First-principles data

Mg3NiO4 in Pm-3m / r2SCAN+U, with HSE06's ε∞ / maximum zone-center phonon frequency with LO-TO splitting: 681 cm^-1
CaMo2O4 in I-4m2 / r2SCAN, with HSE06's ε∞ / maximum zone-center phonon frequency with LO-TO splitting: 679 cm^-1
trirutile Cr2WO6 / r2SCAN, with HSE06's ε∞ / maximum zone-center phonon frequency with LO-TO splitting: 848 cm^-1
Dy3CoO6 in Cmc21 / r2SCAN, with HSE06's ε∞ / maximum zone-center phonon frequency with LO-TO splitting: 705 cm^-1
Mn2GeO4 in Pnma / r2SCAN+U, with HSE06's ε∞ / maximum zone-center phonon frequency with LO-TO splitting: 818 cm^-1
orthorhombic CaVO3 in Pnma / r2SCAN+U, with HSE06's ε∞ / maximum zone-center phonon frequency with LO-TO splitting: 817 cm^-1
Mn3WO6 in R-3 / r2SCAN+U, with HSE06's ε∞ / maximum zone-center phonon frequency with LO-TO splitting: 806 cm^-1